Simulation summary

| crystal | space group | system | method | remark | result |
|---|---|---|---|---|---|
| baddeleyite (zirconium oxide) | - | Cr_{Zr}, charge 0, spin 1, about C1 symmetry, nucleus: O with 1 Cr at 1.88 Å and 2 Zr at 2.08 Å, 1.88 Å from the atom with the most spin | PBEsol on HSE06 geometries | - | ¹⁷O hyperfine coupling (Axx + Ayy + Azz)/3 1.00 MHz; uniaxial hyperfine constant b of the oxygen-17 nucleus (A∥ = a + 2b) 3.60 MHz; ¹⁷O quadrupolar coupling constant CQ -3.12 MHz; Voronoi atomic spin population ρ 0.034 electrons |
| o-hafnium dioxide | Pca21 | Ti_{Hf}-N_{O} associate, charge 0, spin 1/2, on the O site with 3 Hf at a mean 2.10 Å, about C1 symmetry, nucleus: O with 3 Hf at 2.04 to 2.15 Å, 2.86 Å from the atom with the most spin | DD-PBE0 on HSE06 geometries | this charge is never the stable one; the electron may be partly the host's own | ¹⁷O hyperfine coupling (Axx + Ayy + Azz)/3 -6.74 MHz; uniaxial hyperfine constant b of the oxygen-17 nucleus (A∥ = a + 2b) -3.15 MHz; ¹⁷O quadrupolar coupling constant CQ 2.00 MHz; Voronoi atomic spin population ρ 0.017 electrons |
| bixbyite indium sesquioxide | - | Tc_{In}, charge +2, spin 1, on the In site with 6 O at a mean 2.19 Å, about C2 symmetry, nucleus: O with 1 Tc at 1.90 Å and 3 In at 2.33 to 2.37 Å, 1.9 Å from the atom with the most spin, mean of 2 alike | DD-PBE0 on HSE06 geometries | - | ¹⁷O hyperfine coupling (Axx + Ayy + Azz)/3 -1.70 MHz; uniaxial hyperfine constant b of the oxygen-17 nucleus (A∥ = a + 2b) -5.94 MHz; ¹⁷O quadrupolar coupling constant CQ -5.01 MHz; Voronoi atomic spin population ρ 0.062 electrons |
| HfZrO4 | Pc | Al on Hf's site next to Sc on Hf's site, polar orthorhombic phase, Hf and Zr in alternate (001) planes, charge -1, spin 1/2, about C1 symmetry, nucleus: O with 1 Al at 1.91 Å, 1 Zr at 2.33 Å and 1 Sc at 2.58 Å, with the most spin | DFT-HSE06 | this charge is never the stable one | ¹⁷O hyperfine coupling (Axx + Ayy + Azz)/3 -48.1 MHz; uniaxial hyperfine constant b of the oxygen-17 nucleus (A∥ = a + 2b) -118 MHz; ¹⁷O quadrupolar coupling constant CQ -12.7 MHz; η_EFG 0.40; Voronoi atomic spin population ρ 0.773 electrons; spin-up minus spin-down s occupation in the atom's PAW sphere 0.012 electrons |
| alpha-aluminium oxide | R-3c | Hg_{Al}, charge 0, spin 1/2, about C1 symmetry, nucleus: O with 3 Al at 1.83 to 1.98 Å and 1 Hg at 2.05 Å, 4.13 Å from the atom with the most spin | DFT-HSE06 | - | ¹⁷O hyperfine coupling (Axx + Ayy + Azz)/3 -38.8 MHz; uniaxial hyperfine constant b of the oxygen-17 nucleus (A∥ = a + 2b) -36.9 MHz; ¹⁷O quadrupolar coupling constant CQ -5.38 MHz; η_EFG 0.51; Voronoi atomic spin population ρ 0.206 electrons; spin-up minus spin-down s occupation in the atom's PAW sphere 0.006 electrons |
| hexagonal lanthanum(III) oxide | P-3m1 | Fe_{La}, charge +3, spin 2, about C1 symmetry, nucleus: O with 1 Fe at 1.71 Å and 3 La at 2.47 to 2.50 Å, 1.71 Å from the atom with the most spin | DFT-HSE06 | this charge is never the stable one; a lower, rearranged state exists | ¹⁷O hyperfine coupling (Axx + Ayy + Azz)/3 -5.92 MHz; uniaxial hyperfine constant b of the oxygen-17 nucleus (A∥ = a + 2b) 7.40 MHz; ¹⁷O quadrupolar coupling constant CQ -9.17 MHz; η_EFG 0.15; Voronoi atomic spin population ρ 0.003 electrons; spin-up minus spin-down s occupation in the atom's PAW sphere 0.002 electrons |
| zinc(II) oxide (ZnO) | - | Va_{Zn}-Ag_{Zn} associate, charge +1, spin 1, about C1 symmetry, nucleus: O with 3 Zn at 1.92 to 1.93 Å, 3.45 Å from the atom with the most spin | r2SCAN on HSE06 geometries | the ground state is unsure; in a test radical the isotropic part was over 25% off the all-electron value | ¹⁷O hyperfine coupling (Axx + Ayy + Azz)/3 -7.30 MHz; uniaxial hyperfine constant b of the oxygen-17 nucleus (A∥ = a + 2b) -7.93 MHz |
| monoclinic gallia | - | Li_{Ga}-F_{O} associate, charge +2, spin 3/2, on the Ga site with 4 O at a mean 1.84 Å and the O site with 4 Ga at a mean 2.01 Å, about Cs symmetry, nucleus: O with 3 Ga at 1.86 to 1.97 Å, 4.91 Å from the atom with the most spin, mean of 2 alike | PBEsol on HSE06 geometries | the ground state is unsure | ¹⁷O hyperfine coupling (Axx + Ayy + Azz)/3 -9.72 MHz; uniaxial hyperfine constant b of the oxygen-17 nucleus (A∥ = a + 2b) -10.5 MHz; ¹⁷O quadrupolar coupling constant CQ 2.33 MHz; Voronoi atomic spin population ρ 0.194 electrons |
| α-quartz SiO2 | P3221 | P on Si's site next to Sn on Si's site, charge 0, spin 1/2, about C1 symmetry, nucleus: O with 1 P at 1.49 Å and 1 Sn at 2.17 Å, 2.17 Å from the atom with the most spin | DD-PBE0 on HSE06 geometries | - | ¹⁷O hyperfine coupling (Axx + Ayy + Azz)/3 -152 MHz; uniaxial hyperfine constant b of the oxygen-17 nucleus (A∥ = a + 2b) -19.3 MHz; ¹⁷O quadrupolar coupling constant CQ -5.11 MHz; Voronoi atomic spin population ρ 0.137 electrons |
| rutile SnO2 | P42/mnm | Cu on Sn's site, charge 0, spin 3/2, about C2v symmetry, nucleus: O with 1 Cu at 2.08 Å and 2 Sn at 2.22 Å, 2.08 Å from the atom with the most spin | DD-PBE0 on HSE06 geometries | the ground state is unsure | ¹⁷O hyperfine coupling (Axx + Ayy + Azz)/3 -31.5 MHz; uniaxial hyperfine constant b of the oxygen-17 nucleus (A∥ = a + 2b) -41.9 MHz; ¹⁷O quadrupolar coupling constant CQ -12.8 MHz; Voronoi atomic spin population ρ 0.962 electrons |
| anatase titania | I41/amd | Mg_{Ti}-F_{O} associate, charge 0, spin 1/2, about C2v symmetry, nucleus: O with 3 Ti at 1.92 to 2.00 Å, 2.7 Å from the atom with the most spin, mean of 4 alike | r2SCAN on HSE06 geometries | this charge is never the stable one; in a test radical the isotropic part was over 25% off the all-electron value | ¹⁷O hyperfine coupling (Axx + Ayy + Azz)/3 -11.5 MHz; uniaxial hyperfine constant b of the oxygen-17 nucleus (A∥ = a + 2b) -7.87 MHz |
| cubic yttrium(III) oxide | Ia-3 | Si_{Y}-Ge_{Y} associate, charge +1, spin 1/2, on the Y site with 6 O at a mean 2.28 Å and the Y site with 6 O at a mean 2.28 Å, about C1 symmetry, nucleus: O with 3 Y at 2.17 to 2.24 Å, 2.59 Å from the atom with the most spin, the lower in isotropic coupling's size of 2 such | r2SCAN on HSE06 geometries | this charge is never the stable one; in a test radical the isotropic part was over 25% off the all-electron value | ¹⁷O hyperfine coupling (Axx + Ayy + Azz)/3 -43.6 MHz; uniaxial hyperfine constant b of the oxygen-17 nucleus (A∥ = a + 2b) -10.1 MHz |
| HfSiO4 | I41/amd | P on Si's site next to Si on Hf's site, charge 0, spin 1/2, about C1 symmetry, nucleus: O with 1 Si at 1.62 Å and 1 Hf at 2.18 Å, 2.3 Å from the atom with the most spin | DD-PBE0 on HSE06 geometries | - | ¹⁷O hyperfine coupling (Axx + Ayy + Azz)/3 -114 MHz; uniaxial hyperfine constant b of the oxygen-17 nucleus (A∥ = a + 2b) -9.18 MHz; ¹⁷O quadrupolar coupling constant CQ 3.35 MHz; Voronoi atomic spin population ρ 0.072 electrons |